Computed values

r2SCAN+rVV10 predicts that the reaction MoCl5 → MoCl4* + Cl* (dissociative adsorption) on bare α-Al2O3(0001) (1.37 nm² cell) (remark: the saddle covers only part of the step) has a d(Mo–O) at the TS (bond formed) of 1.78 Å, a d(Cl–Al) at the TS (bond formed) of 2.99 Å, a transition-state interatomic distance of the Mo–Cl bond broken in the reaction of 2.39 Å and a minimum possible magnitude of the imaginary frequency at the saddle point of 57 cm^-1.
r2SCAN+rVV10 gives the reaction Mo(C6H6)2 → Mo(C6H6)* + C6H6 on amorphous SiO2 with 4.1 OH per nm² (1.45 nm² cell) (remark: one patch of a glass that a learned potential made; the slab has a lower form) a d$_{TS}$(Mo–O) of the bond formed in the reaction of 2.66 Å, a smallest of the 6 scissile molybdenum–carbon bond distances at the transition state of 2.25 Å, a longest of the 6 scissile Mo–C bond lengths in the TS geometry of 3.00 Å and a lower bound on the saddle-point imaginary frequency of 103 cm^-1.
r2SCAN+rVV10 predicts that the reaction MoO2Cl2 → MoOCl2* + O* on bare cubic TaN(100), distorted (slab cell with a surface area of 1.54 nm²) (remark: its electronic state is in doubt; other bonds change too; the ideal slab's distortion is peculiar to this cell; the saddle may be that of another motion) has a Mo–O separation at the saddle point for the bond that breaks of 3.15 Å and a lower bound on the saddle-point imaginary frequency of 118 cm^-1.
r2SCAN+rVV10 gives the reaction MoO2Cl2 → MoO2Cl* + Cl* on hydroxylated wurtzite ZnO(0001), with 5.6 bridging OH per nm² (1.08 nm² cell) (remark: other bonds change too; the polar slab has an unscreened field) a d$_{TS}$(Mo–O) of the bond formed in the reaction of 1.77 Å, a d$_{TS}$(Cl–Zn) of the bond formed in the reaction of 3.30 Å, a Mo–Cl separation at the saddle point for the bond that breaks of 3.15 Å, a lower bound on the saddle-point imaginary frequency of 85 cm^-1 and a zero-point correction to the TS energy referenced to the separated reactants of 0.07 eV.
r2SCAN+rVV10 gives the reaction MoO2Cl2 → MoOCl* + O* + Cl* (in which further bonds part too) on clean C54-TiSi$_2$(001) surface (slab cell with a surface area of 1.57 nm²) (remark: other bonds change too; the slab has a lower form) a Mo–O separation at the saddle point for the bond that breaks of 2.81 Å, a lower bound on the saddle-point imaginary frequency of 102 cm^-1 and a zero-point correction to the TS energy referenced to the separated reactants of 0.02 eV.